First-principles data

formula & case & functional & remark & result \\
\hline
Ir(acac) adsorbed on Ir(111) & acac: acetylacetonate & RPBE//rev-vdW-DF2 & the same calculation in rev-vdW-DF2 missed its lab check & reaction energy to form it from solid iridium and gaseous CH$_4$, H$_2$O and H$_2$ 7.63 eV \\
peroxide defect formed by hole self-trapping (charge state +2) in amorphous In-Ga-Zn-O (In:Ga:Zn = 2:3:1) & on atoms within a few Å of an O site at the top of the valence band, originally bonded to Ga at 1.80 Å, Ga at 1.90 Å, Ga at 2.01 Å, Fermi level at the conduction band minimum, against the perfect film & DFT-r2SCAN & a learned potential made the glass; not checked against measurements, and a related check on crystals missed; one site in one model; the holes would rather be in the valence band & defect formation energy, q = +2 3.68 eV \\
Cl_O defect in a-In-Ga-O (In/Ga = 1/2) & at an O site originally bonded to Ga at 1.82 Å, In at 2.10 Å, In at 2.21 Å, Fermi level at the conduction band minimum, against ½Cl2 and ½O2 & DD-PBE0 & a learned potential made the glass; not checked against measurements; one site in one model & defect formation energy, q = +1 1.84 eV \\
CC(O)O(ads) on Ru(0001) & - & optB88-vdW//rev-vdW-DF2 & the same calculation in rev-vdW-DF2 missed its lab check & formation energy E$_f$ with respect to gaseous CH$_4$, H$_2$O and H$_2$ 2.86 eV \\
MoCp adsorbed on Mo(111) & - & rev-vdW-DF2 & this method missed its lab check & E$_{form}$ (ref. Mo(s), CH$_4$(g), H$_2$(g)) 3.32 eV \\
an N vacancy near the interface of pseudomorphic Al0.25Ga0.75N on GaN(0001) & 1.6 Å into the Al0.25Ga0.75N from interface 2, the N face, (000-1), of GaN against Al0.25Ga0.75N, at a site bonded to 1 Al + 3 Ga, Fermi level at the VBM of GaN, against N2 molecules & DFT-HSE06 & one site in one model; not checked against measurements & formation energy (q = +3) 0.61 eV; formation energy (q = +2) 1.10 eV; formation energy (q = +1) 1.50 eV; formation energy (q = 0) 4.62 eV; formation energy (q = -1) 7.89 eV \\
an O vacancy near the interface of orthorhombic Hf0.5Zr0.5O2(100) on amorphous SiO2 & 1.8 Å into the orthorhombic Hf0.5Zr0.5O2 from interface 1, at a site bonded to 2 Hf + 1 Zr, Fermi level at the VBM of orthorhombic Hf0.5Zr0.5O2, against O2 molecules & HISS & one site in one model; the defect moves or rebonds away from this site; not checked against measurements & formation energy (q = +2) -4.58 eV \\
interstitial oxygen in amorphous indium gallium oxide (In:Ga = 3:1) & at a site where it rests at charge 0 as a peroxide ion, with O bonded to Ga at 2.04 Å, In at 2.14 Å, and O bonded to In at 2.16 Å, In at 2.32 Å, In at 2.40 Å, Fermi level at the conduction band minimum, against ½O2 & HSE06 (relaxed in HSE06) & a learned potential made the glass; not checked against measurements, and a related check on crystals missed; one site in one model & defect formation energy, q = 0 0.95 eV; defect formation energy, q = -1 1.00 eV; defect formation energy, q = -2 -0.04 eV \\